Task: estimate the PBEsol on HSE06 geometries result for a V(P) center in 3C-GaP (charge 0, spin 1/2, about Cs symmetry, nucleus: P with 4 Ga at 2.35 to 2.37 Å, 2.36 Å from the atom with the most spin, mean of 2 alike) (remark: this charge is never the stable one; the isotropic part lacks core polarization; in a test radical the isotropic part was over 25% off the all-electron value).
Answer: isotropic ³¹P hyperfine coupling a 49.3 MHz and axial ³¹P hyperfine coupling b (A∥ = a + 2b) 10.8 MHz

Task: estimate the r2SCAN on HSE06 geometries result for a P(Si) center in β-Si3N4 (#176) (charge 0, spin 1/2, about C1 symmetry, nucleus: P with 4 N at 1.67 to 1.81 Å, part of the defect and with the most spin) (remark: this charge is never the stable one; the isotropic part lacks core polarization).
Answer: isotropic ³¹P hyperfine coupling a 759 MHz and axial ³¹P hyperfine coupling b (A∥ = a + 2b) 124 MHz

Task: estimate the PBEsol on HSE06 geometries result for a V(In) center in zinc blende InP (charge -2, spin 1/2, about C3v symmetry, nucleus: P with 4 In at 2.56 to 2.58 Å, 4.08 Å from the atom with the most spin, mean of 3 alike) (remark: the isotropic part lacks core polarization; in a test radical the isotropic part was over 25% off the all-electron value).
Answer: isotropic ³¹P hyperfine coupling a 31.3 MHz and axial ³¹P hyperfine coupling b (A∥ = a + 2b) 16.4 MHz